Formula & Space group & System & Theory & Remark & Result \\
\hline
gas-phase reaction Al(CH3CH(CH2)CH3)2F → Al(CH3CH(CH2)CH3)2 + F & - & - & optB88-vdW//PBE0-D3(BJ) & not checked against measurements & reaction enthalpy Δ$_r$H at T = 298 K 670.7 kJ mol⁻¹ \\
Si & Fd$\bar{3}$m & Bi_Si at a Lomer edge dislocation, Burgers vector 1/2⟨110⟩, line along ⟨110⟩, glide plane (001), core structure: 5/7 ring, one defect per 15.4 Å of line & dielectric-dependent r2SCAN hybrid on r2SCAN geometries & the same calculation in r2SCAN missed its lab check; the crystal between the cell's cores is strongly sheared & binding energy to the dislocation in charge state +1 (positive = attractive) 0.96 eV \\
beta-Ga$_2$O$_3$ & - & interstitial Fe atom, 1 × 10^20 defects per cm^3, each with charge +1 and 3 unpaired electrons, no phonon scattering by free carriers & PBEsol (partly with r2SCAN force constants) + T-matrix and Boltzmann transport & the same calculation in r2SCAN missed its lab check on dopants that give free carriers; the defect's scattering is probably a little low; leaves out scattering by the defect's spin or reorientation; the longest shear waves are probably too slow; rough, as an atom is too loosely held to be harmonic & average rate of phonon scattering by defects at 1 THz from bond-stiffness changes alone 0.85 ns⁻¹ \\
2H-MoS2 & P63/mmc & interstitial H, 2H polytype, at the measured lattice, charge 0, Cs symmetry, local vibrational mode: the highest of 3, mainly a stretch of S-H & DFT-HSE06 & - & ν$_{harm}$ 2246 cm-1 \\